Simulation summary

According to MACE-MPA-0 (machine-learned potential), As substituting for N (site 2 of 4) in Hf3Nb5N8 (Pmm2) (1 in 16) has a substitution energy of 5.2 eV.

According to PBE, Bi incorporated on the Ti sublattice in rutile titanium dioxide (P42/mnm) (substituted fraction x = 1/8) (remark: doubtful: it includes the strain energy of another functional's geometry) has a substitution energy of 7.9 eV.

According to PBE, Fe incorporated on the Co sublattice in FeSi-type cobalt monogermanide (substituted fraction x = 1/16) has a substitution energy of 0.2 eV.

According to MACE-MPA-0 (machine-learned potential), In incorporated on the Li sublattice in LiMg2Pt (R-3m) (+2% biaxial strain in the (111) plane, 1/8 doping) has a substitution energy of 0.5 eV.

According to r2SCAN, Hf substituting for Ti (site 1 of 2) in Ti3CN2 (C2/m) (1 in 15) (remark: doubtful: it includes the strain energy of another functional's geometry) has a substitution energy of 0.3 eV.

According to LDA, F incorporated on the S sublattice (next to 3 Hf) in HfSnS2Se2 (P3m1) (substituted fraction x = 1/8) (remark: doubtful: it includes the strain energy of another functional's geometry) has a substitution energy of -1.9 eV.

At the LDA level, Te incorporated on the I sublattice in demicheleite-(I) (bismuth sulfoiodide) (Pnma) (substituted fraction x = 1/8) (remark: doubtful: it includes the strain energy of another functional's geometry) shows a substitution energy of 2.0 eV.

At the PBE level, Te incorporated on the P sublattice in cementite-type Pd3P (substituted fraction x = 1/8) (remark: doubtful: it includes the strain energy of another functional's geometry) shows a substitution energy of 1.6 eV.

At the r2SCAN+rVV10 level, Hg incorporated on the In sublattice (site 2 of 2) in In2ScGaO6 (R3) (substituted fraction x = 1/8) (remark: doubtful: it includes the strain energy of another functional's geometry) shows a substitution energy of 5.1 eV.

At the PET-OMat-S (machine-learned potential) level, Al incorporated on the Cd sublattice in SnCdSe2 (P4/mmm) (substituted fraction x = 1/8) shows a substitution energy of 0.1 eV.

At the PET-OMat-S (machine-learned potential) level, Ga incorporated on the Si sublattice (site 1 of 5) in SnSi5C6 (Pm) (substituted fraction x = 1/10) shows a substitution energy of 2.0 eV.

According to PET-MAD-S 1.6+D3(BJ) (machine-learned potential), Zn incorporated on the Ga sublattice (next to 2 As and 2 P) in ordered GaP0.75As0.25 (Amm2) (substituted fraction x = 1/16) has a substitution energy of 0.6 eV.

At the r2SCAN level, Te incorporated on the I sublattice in potassium tetrafluoroiodate (KIF4) (Fmmm) (substituted fraction x = 1/4) (remark: doubtful) shows a substitution energy of -1.3 eV.

According to r2SCAN, Te incorporated on the As sublattice in MgCdSi2As4 (I-4) (substituted fraction x = 1/20) (remark: doubtful) has a substitution energy of 1.2 eV.

At the PBE level, Ga incorporated on the Ni sublattice in ZnNi3O4 (R-3m) (substituted fraction x = 1/12) (remark: doubtful: it includes the strain energy of another functional's geometry) shows a substitution energy of -1.1 eV.

According to PET-OMat-S (machine-learned potential), P incorporated on the C sublattice in Ti2AlC MAX phase (P63/mmc) (substituted fraction x = 1/8) has a substitution energy of 1.1 eV.